Computed values

* gallium nitride, manganese on the gallium site complexed with indium on the gallium site, charge 0, spin 2, about Cs symmetry, nucleus: Ga with 4 N at 1.94 to 1.95 Å, 3.15 Å from the atom with the most spin, mean of 2 alike: DFT-HSE06 (remark: the isotropic part lacks core polarization) principal ⁶⁹Ga hyperfine value (smallest in size) 13.4 MHz, principal ⁶⁹Ga hyperfine value (middle in size) 14.2 MHz, principal ⁶⁹Ga hyperfine value (largest in size) 16.5 MHz